DFT results

| Formula | Space group | Case | Theory | Result |
|---|---|---|---|---|
| ordered MoSe$_{1.5}$Te$_{0.5}$ | P3m1, #156 | P3m1 ordering, 24% unlike pairs | PBE+D3(BJ) | energy per atom referenced to the P3m1-ordered phase with 6% unlike pairs 0.000 meV atom⁻¹ |
| CdSb$_{2}$Sn | R3m, #160 | - | PET-OMAD-S (machine-learned potential) | elastic modulus C$_{44}$ 13.64 GPa |